Computed values

Si3Ge3N8 [Pm] was studied in revPBE+D3(BJ), where its energy relative to the composition-weighted average of Si3N4 and Ge3N4 in their P63/m forms equals 16.05 meV per atom.